Calculated properties

the gas-phase dissociative ionization e⁻ + FeCp(NH2) → FeCp⁺ + NH2 + 2 e⁻ by r²SCAN-D4//ωB97X-D3(BJ) (remark: not checked against measurements) => 0 K thermochemical limit for the reaction 10.20 eV
gas-phase dissociative electron attachment e⁻ + CF3COMe → CF3CO⁻ + CH3, parent molecule: 1,1,1-trifluoroacetone by CCSD(T)//ωB97X-D3(BJ) (remark: not checked against measurements) => 0 K thermochemical limit for the reaction 2.22 eV
e + GeCl3(OH) → Cl + GeCl2(OH)+ + 2e (dissociative ionization, gas phase) by r²SCAN-D4//ωB97X-D3(BJ) (remark: not checked against measurements) => 0 K thermochemical limit for the reaction 12.13 eV
gas-phase dissociative ionization e⁻ + InMe2(iPr) → InMe(iPr)⁺ + CH3 + 2 e⁻ by ωB97M-V//ωB97X-D3(BJ) (remark: not checked against measurements) => 0 K thermochemical limit for the reaction 8.40 eV